Simulation summary

ScNpTiO<sub>6</sub> (P4<sub>2</sub>nm) | r2SCAN shifted to the HSE06 gap | ordinary refractive index at 589 nm 2.20 | refractive index along the c axis at 589 nm 2.37